According to r2SCAN with HSE06 band edges, the InAlAs$_2$(110)/HfIr$_3$ interface (remark: this method failed its lab check) has a Φ$_{Bn}$ of 0.57 eV and a Φ$_{Bp}$ of 0.79 eV. At the r2SCAN with HSE06 band edges level, ZrRu2 on Si(111) (remark: this method failed its lab check) shows a Φ$_{Bn}$ of 0.33 eV and a Φ$_{Bp}$ of 0.79 eV. According to r2SCAN+rVV10 with HSE06 band edges, a film of ZrRh$_3$(111) [Pm$\bar{3}$m] on BeO(0001)A [P6$_3$mc] (remark: this method failed a lab check: a barrier's change between two metals on one substrate) has a Φ$_{Bn}$ of 5.45 eV and a Φ$_{Bp}$ of 4.15 eV. At the r2SCAN+rVV10 with HSE06 band edges level, a film of RuAl(110) [Pm$\bar{3}$m] on MoSe$_2$(0001) [P6$_3$/mmc] (remark: this method failed a lab check: a barrier's change between two metals on one substrate) shows a Φ$_{Bn}$ of 0.58 eV and a Φ$_{Bp}$ of 0.82 eV. According to r2SCAN+rVV10 with HSE06 band edges, a film of Rh(111) on PbF$_2$(111) (fluorite structure) has a Φ$_{Bn}$ of 2.70 eV. At the r2SCAN with HSE06 band edges level, the InGaP$_2$(110)/ErPt$_3$ interface (remark: this method failed its lab check; 4f levels left out) shows a Φ$_{Bn}$ of 0.76 eV and a Φ$_{Bp}$ of 0.98 eV. According to r2SCAN with HSE06 band edges, the AlGaAs$_2$(110)/VPt$_3$ interface (remark: this method failed its lab check) has a Φ$_{Bn}$ of 0.72 eV and a Φ$_{Bp}$ of 1.01 eV. According to r2SCAN with HSE06 band edges, CrB on O-terminated diamond(110) (remark: this method failed its lab check) has a Φ$_{Bn}$ of 1.95 eV and a Φ$_{Bp}$ of 3.35 eV. According to r2SCAN+rVV10 with HSE06 band edges, a film of Nb$_3$Au(110) [Pm$\bar{3}$n] on Rb$_3$AuO(110) [Pm$\bar{3}$m] (remark: this method failed a lab check: a barrier's change between two metals on one substrate) has a Φ$_{Bn}$ of -0.21 eV and a Φ$_{Bp}$ of 1.19 eV. According to r2SCAN with HSE06 band edges, the 4H-SiC(0001)/TiPt$_3$ interface (remark: this method failed its lab check) has a Φ$_{Bn}$ of 2.04 eV and a Φ$_{Bp}$ of 1.10 eV. According to r2SCAN with HSE06 band edges, the Si(100)/WSi$_2$ interface, with segregated Pt (remark: this method failed its lab check) has a Φ$_{Bn}$ of 0.77 eV and a Φ$_{Bp}$ of 0.35 eV. According to r2SCAN+rVV10 with HSE06 band edges, 1L GaS contacted by PdBi$_2$ (remark: this method failed a lab check: a barrier's change between two contacts, against spectra) has a Φ$_{Bn}$ of 0.361 eV and a Φ$_{Bp}$ of 2.914 eV. According to r2SCAN with HSE06 band edges, the Ga$_2$AsSb(001)/Nb$_3$Ge interface (remark: this method failed its lab check) has a Φ$_{Bn}$ of 0.13 eV and a Φ$_{Bp}$ of 0.28 eV. At the r2SCAN with HSE06 band edges level, the InGaAs$_2$(110)/NbC interface (remark: this method failed a lab check: a barrier's change between two contacts on one III–V crystal; this method failed a lab check: a barrier's change between two nitrides or other such compounds on Si or Ge) shows a Φ$_{Bn}$ of -0.25 eV and a Φ$_{Bp}$ of 0.77 eV. According to r2SCAN+rVV10 with HSE06 band edges, a film of YSi$_2$(10$\bar{1}$0) [P6/mmm] on BaB$_2$Se$_6$(001) [Cmce] (remark: this method failed a lab check: a barrier's change between two metals on one substrate) has a Φ$_{Bn}$ of 0.95 eV and a Φ$_{Bp}$ of 1.64 eV. At the r2SCAN level, interfacial boron impurity on silicon lattice sites, TiN(111) on Si(111) (1.95×10¹⁴ cm⁻²) (remark: a lone dopant may differ; an idealized interface; this method failed its lab check) shows an n-type Schottky barrier height of 0.34 eV and a p-type Schottky barrier height of 0.44 eV. According to r2SCAN with HSE06 band edges, the diamond(110)/ZrNi$_2$Ga interface (remark: this method failed its lab check) has a Φ$_{Bn}$ of 4.11 eV and a Φ$_{Bp}$ of 1.19 eV. According to r2SCAN+rVV10 with HSE06 band edges, a film of AgMg(110) on C(001) (diamond structure) has a Φ$_{Bn}$ of 4.46 eV. At the r2SCAN+rVV10 with HSE06 band edges level, 1L PdSe$_2$ contacted by Ag(110) (remark: the sheet didn't stay whole; this method failed a lab check: a barrier's change between two contacts, against spectra) shows a Φ$_{Bn}$ of 0.73 eV and a Φ$_{Bp}$ of 1.515 eV. At the r2SCAN+rVV10 with HSE06 band edges level, P42/mnm MoO2(001) on I4/mmm Ca4Sb2O(001) (remark: this method failed a lab check: a barrier's change between two metals on one substrate) shows a Φ$_{Bn}$ of 1.09 eV and a Φ$_{Bp}$ of 0.28 eV. At the r2SCAN+rVV10 with HSE06 band edges level, a film of HfN(100) [Fm$\bar{3}$m] on CaZrO$_3$(001) [Pnma] (remark: this method failed a lab check: a barrier's change between two metals on one substrate) shows a Φ$_{Bn}$ of 1.29 eV and a Φ$_{Bp}$ of 4.34 eV. According to r2SCAN with HSE06 band edges, the ZnO(0001)/Pt$_5$Ga$_3$ interface (remark: this method failed its lab check) has a Φ$_{Bn}$ of 0.15 eV and a Φ$_{Bp}$ of 2.35 eV. At the r2SCAN+rVV10 with HSE06 band edges level, a film of Rh(111) on LaScO$_3$(100) (orthorhombic perovskite structure) shows a Φ$_{Bn}$ of 2.81 eV. At the r2SCAN+rVV10 with HSE06 band edges level, a film of NbIr$_3$(110) [Pm$\bar{3}$m] on Gd$_2$O$_3$(110) [Ia$\bar{3}$] (remark: this method failed a lab check: a barrier's change between two metals on one substrate; 4f levels left out) shows a Φ$_{Bn}$ of 1.55 eV and a Φ$_{Bp}$ of 3.84 eV.